Formula  Symmetry  Theory  Remark  ΔH_mix relative to YCuIn (P-62m) and YCuAl (P-62m) [meV/atom]
In2AlCu3Y3  Amm2  DFT-PBEsol  doubtful: the reference from which the result counts may be unsound  0.514